r²SCAN run on Pd5Sb2Se2 (space group C2/m, no. 12) finished: nearest-neighbour bond length d(Pd–Se) = 2.54 angstrom, nearest-neighbour bond length d(Pd–Sb) = 2.70 angstrom
r²SCAN run on ZnGe14Si17 (space group Pm, no. 6) finished: NN Si–Si separation = 2.35 angstrom, nearest-neighbour bond length d(Zn–Si) = 2.38 angstrom, nearest-neighbour bond length d(Ge–Si) = 2.39 angstrom
r²SCAN run on Au2GeBi2 (space group P-1, no. 2) finished: nearest-neighbour bond length d(Au–Ge) = 2.54 angstrom, nearest-neighbour bond length d(Au–Bi) = 2.90 angstrom
r²SCAN run on La2MgIr3Si4 (space group P-4m2, no. 115) finished: nearest-neighbour bond length d(Ir–Si) = 2.42 angstrom, nearest-neighbour bond length d(Mg–Si) = 2.58 angstrom, nearest-neighbour bond length d(La–Si) = 3.23 angstrom
r²SCAN run on Na2Ba2SrAl4F20 (space group P2_1/c, no. 14) finished: nearest-neighbour bond length d(Al–F) = 1.77 angstrom, nearest-neighbour bond length d(Na–F) = 2.15 angstrom, nearest-neighbour bond length d(Sr–F) = 2.49 angstrom, nearest-neighbour bond length d(Ba–F) = 2.68 angstrom
r²SCAN run on Y4GaS2 (space group Cmcm, no. 63) finished: nearest-neighbour bond length d(Y–S) = 2.69 angstrom, nearest-neighbour bond length d(Y–Ga) = 2.94 angstrom
r²SCAN run on Ti3Ta3B4 (space group Amm2, no. 38) finished: NN B–B separation = 1.82 angstrom, nearest-neighbour bond length d(Ta–B) = 2.42 angstrom, nearest-neighbour bond length d(Ti–B) = 2.42 angstrom
r²SCAN+rVV10 run on Li3PaV2Te6 (space group C2/m, no. 12) finished: nearest-neighbour bond length d(V–Te) = 2.86 angstrom, nearest-neighbour bond length d(Li–Te) = 2.87 angstrom, nearest-neighbour bond length d(Pa–Te) = 2.99 angstrom
r²SCAN+rVV10 run on RbAgS4 (space group P2_12_12_1, no. 19) finished: NN S–S separation = 2.05 angstrom, nearest-neighbour bond length d(Ag–S) = 2.51 angstrom, nearest-neighbour bond length d(Rb–S) = 3.33 angstrom
r²SCAN run on potassium aurate (space group Cmcm, no. 63) finished: nearest-neighbour bond length d(Au–O) = 2.01 angstrom, nearest-neighbour bond length d(K–O) = 2.67 angstrom
r²SCAN run on Sr2Zn3Ga (space group Fmmm, no. 69) finished: nearest-neighbour bond length d(Zn–Ga) = 2.54 angstrom, nearest-neighbour bond length d(Sr–Zn) = 3.34 angstrom
r²SCAN+rVV10 run on PtCOI2 (space group C2/c) finished: nearest-neighbour bond length d(C–O) = 1.14 angstrom, nearest-neighbour bond length d(Pt–C) = 1.85 angstrom, nearest-neighbour bond length d(Pt–I) = 2.63 angstrom